At the r²SCAN+U level, Ca3Fe3SbSi2O14 (P321, #150) shows an energy of formation of -2.57 eV per atom. At the r²SCAN level, Na2Mg2Zr6In2N3 (P-3m1, #164) shows an energy of formation of -0.90 eV per atom. According to r²SCAN+U+rVV10, Co5(TeO6)(TeO3)2 (P3, #143) has an energy of formation of -1.22 eV per atom. At the optB86b-vdW level, ZrSe2S (P21/m, #11) shows an energy of formation of -1.20 eV per atom. According to HSE06, Ba2InAlO5 (P4/ncc) has an energy of formation of -2.37 eV per atom. According to r²SCAN+rVV10, BaAc3SbTe3 (P4/mmm, #123) has an energy of formation of -1.80 eV per atom. According to r²SCAN+D4, SiTeS (P-1, #2) has an energy of formation of -0.39 eV per atom. According to HSE06, La3SbO7 (Cmcm, #63) has an energy of formation of -2.99 eV per atom. At the r²SCAN level, SrCaMgSi2O7 (Cmm2, #35) shows an energy of formation of -3.23 eV per atom. According to r²SCAN, Sr3(BO3)2 (C2/c) (no spin) has an energy of formation of -3.10 eV per atom. According to r²SCAN+rVV10, Ca2BiBr (I41/amd, #141) has an energy of formation of -1.53 eV per atom. According to r²SCAN, NbRu3Ga4 (Im-3m, #229) has an energy of formation of -0.17 eV per atom. According to r²SCAN, NbRh (P4/mmm, #123) has an energy of formation of -0.45 eV per atom. At the r²SCAN+rVV10 level, K3Ba2La3Pt4Zn4C12 (P-3m1, #164) shows an energy of formation of -0.43 eV per atom. According to r²SCAN, Ta3Ru8Sn5 (R-3m) has an energy of formation of -0.26 eV per atom. According to r²SCAN+rVV10, Rb2GdLuO4 (P2/m, #10) has an energy of formation of -2.97 eV per atom. According to r²SCAN, Ba2SrH4Cl2 (I4/mmm, #139) has an energy of formation of -1.45 eV per atom. According to r²SCAN+rVV10, Sr3GaN3 (P63/m) has an energy of formation of -0.86 eV per atom. According to r²SCAN+D4, BiMoO4Cl (Pca21, #29) has an energy of formation of -1.74 eV per atom. According to r²SCAN, tetragonal SrTiO3 (I4/mcm) has an energy of formation of -3.45 eV per atom. As measured, SrTiO3 (Pm-3m) has a formation enthalpy of -398.9 kcal/mol, or -3.46 eV/atom. According to r²SCAN, W2AlSi3 (P4mm, #99) has an energy of formation of -0.27 eV per atom. According to HSE06, NiCu16ZnGe6 (Pm, #6) has an energy of formation of -0.04 eV per atom. At the HSE06+D3 level, Sr2(CO3)(OH)2 (Cmcm, #63) shows an energy of formation of -2.15 eV per atom. According to r²SCAN, Lu12AlZr10O38(PO4) (Cm, #8) has an energy of formation of -3.61 eV per atom. According to r²SCAN+rVV10, TlSr2Cl5 (P21/c) has an energy of formation of -2.51 eV per atom. At the r²SCAN level, Ti2MoSi (F-43m, #216) shows an energy of formation of -0.31 eV per atom. At the r²SCAN level, NiAu26HgTl14As4P24 (Pm) shows an energy of formation of -0.16 eV per atom. According to r²SCAN, Cu7Ge (Fm-3m, #225) has an energy of formation of 0.01 eV per atom. At the r²SCAN level, Zr13Ta3N16 (Pm-3m, #221) shows an energy of formation of -1.75 eV per atom. According to r²SCAN, Ag24RuSb7O32 (C2, #5) has an energy of formation of -0.74 eV per atom. According to r²SCAN, Sr3ScAlN4 (Pnna, #52) has an energy of formation of -1.19 eV per atom. At the r²SCAN level, Zn19Hf20N40 (Cm) shows an energy of formation of -1.13 eV per atom.